First-principles data

According to PBE, wurtzite boron phosphide [P6₃mc] (remark: doubtful: it includes the strain energy of another functional's geometry) has an E − EZB of 11.07 meV atom⁻¹.
At the GFN1-xTB (tight binding) level, rock-salt InN [Fm-3m] (started as Cmcm) shows an E − EZB of 136.7 meV atom⁻¹.
At the PET-OMAD-S (machine-learned potential) level, aluminum arsenide [Cmcm] shows an E − EZB of 201.3 meV atom⁻¹.
At the PBE+D3(BJ) level, rock-salt ZnO [Fm-3m] shows an E − EZB of 13.12 meV atom⁻¹.